First-principles data

Q: What does PET-OMAD-S (machine-learned potential) give for orthorhombic SnSi11 (Pmm2) (remark: without LO-TO splitting)?
A: The ω_max(Γ) is 495 1/cm.

Q: What does SCAN give for cubic MgAgPtZn (F-43m)?
A: The electronic DOS in a window of about ±0.2 eV centered on the Fermi energy is 0.291 states/eV per atom and the Fermi velocity averaged over the Fermi surface is 11.05 10⁵ m/s.

When unstrained PtS2 (P-3m1) is measured, the band gap is 0.95 eV (layer-type structure).
Task: estimate the DFT (LDA) result for PtS2 (R-3m) (-2.4% biaxial strain in the (0001) plane).
Answer: computed band gap Eg 0.66 eV

Task: estimate the DFT-PBEsol result for rhombohedral CsScSTe (R3m).
Answer: bulk elastic modulus 41 GPa

Task: estimate the PET-MAD-S 1.6 (machine-learned potential) result for tetragonal Ag2Pt5 (I4/mmm).
Answer: modulus of rigidity (Hill average) 39.03 GPa, Young's modulus (Voigt–Reuss–Hill average) 108.6 GPa, elastic stiffness constant C11 245.0 GPa, elastic stiffness constant C12 117.3 GPa, elastic stiffness constant C13 140.9 GPa and elastic stiffness constant C33 208.3 GPa

Q: What does BEEF-vdW give for rhombohedral NaAuF6 (R-3) (remark: without LO-TO splitting)?
A: The ω_max(Γ) is 575 1/cm.

Task: estimate the DFT (r2SCAN) result for tetragonal ZrTiSi (P4/nmm).
Answer: electronic DOS in a window of about ±0.2 eV centered on the Fermi energy 0.826 states/eV per atom, direction-averaged Drude plasma frequency 3.713 eV, basal-plane Drude plasma energy ħω_p 4.162 eV, c-axis Drude plasma frequency 2.590 eV, ρ0λ averaged over transport directions 12.30 10⁻¹⁶ Ω m² and in-plane ρ0 × λ (⊥ c) 9.925 10⁻¹⁶ Ω m²

Task: estimate the HSE03 result for tetragonal LuAgOSe (P4/nmm).
Answer: computed band gap Eg 1.61 eV

Task: estimate the PET-MAD-S 1.6 (machine-learned potential) result for tetragonal MgPt2In (P4/mmm).
Answer: formation energy from the elements -0.75 eV/atom

Q: What does EAM (force field) give for tetragonal NiAu4Cu (P4/mmm) (remark: without LO-TO splitting)?
A: The ω_max(Γ) is 193 1/cm.

Q: What does MACE-MPA-0+D3(BJ) (machine-learned potential) give for tetragonal Cd3Hg2Se5 (I-4m2) (-1% [100] uniaxial strain)?
A: The energy relative to the unstrained structure is 0.271 meV atom⁻¹ and the longitudinal stress in uniaxial tension (+) or compression (−) is -0.301 GPa.

Task: estimate the revTPSS result for tetragonal SrMgSn3 (I-4m2).
Answer: formation energy from the elements -0.40 eV/atom